r²SCAN predicts that orthorhombic Sn15Fe48Sc (space group Fmm2, #42) has a mass per unit volume of 8.23 g cm⁻³, an E_compound − E_competing phases of 89 meV atom⁻¹, a cohesive energy of 4.26 eV atom⁻¹ and a density of states at the Fermi level of 0.48 per eV per atom.

r²SCAN predicts that marcasite-type ruthenium diarsenide has a mass per unit volume of 8.24 g cm⁻³, an E_compound − E_competing phases of -139 meV atom⁻¹ and a cohesive energy of 4.46 eV atom⁻¹. When RuAs2 (Pnnm) is measured, the density is 8.364 g/cm³ (loellingite, 298 K).

r²SCAN predicts that tetragonal Cu4Nb5Si4 (space group I4/m, #87) has a mass per unit volume of 7.42 g cm⁻³, an E_compound − E_competing phases of -13 meV atom⁻¹, a cohesive energy of 5.65 eV atom⁻¹ and a density of states at the Fermi level of 0.28 per eV per atom.

r²SCAN predicts that tetragonal RhTa8 (space group I4/mmm, #139) has a mass per unit volume of 16.39 g cm⁻³, an E_compound − E_competing phases of 2 meV atom⁻¹, a cohesive energy of 7.84 eV atom⁻¹ and a density of states at the Fermi level of 0.81 per eV per atom.

r2SCAN+rVV10 predicts that spinel CdLu2S4 has a mass per unit volume of 5.87 g cm⁻³, an E_compound − E_competing phases of -24 meV atom⁻¹ and a cohesive energy of 5.18 eV atom⁻¹. When it is measured, the density is 5.85 g/cm³ (spinel).

r²SCAN gives tetragonal Cu4YCaSi4 (space group P4/mmm, #123) a mass per unit volume of 5.21 g cm⁻³, an E_compound − E_competing phases of -2 meV atom⁻¹, a cohesive energy of 4.58 eV atom⁻¹ and a density of states at the Fermi level of 0.24 per eV per atom.

r²SCAN predicts that cubic Zn8Te7S (space group F-43m, #216) has a mass per unit volume of 5.49 g cm⁻³, an E_compound − E_competing phases of 30 meV atom⁻¹ and a cohesive energy of 2.50 eV atom⁻¹.

r²SCAN predicts that HfSnO4 (space group Cmmm) has a mass per unit volume of 8.09 g cm⁻³, an E_compound − E_competing phases of 28 meV atom⁻¹ and a cohesive energy of 6.30 eV atom⁻¹.